{"formula": "6H-SiC", "sg": "P6_3mc, no. 186", "lab value": "density 3.2 g/cm³ (α (6H)), cohesive energy 6.34 eV per atom (6H)", "xc": "DFT-PBE", "D_calc [g cm⁻³]": 3.17, "ΔE vs. competing phases [meV per atom]": -204, "E_coh per atom [eV atom⁻¹]": 6.41}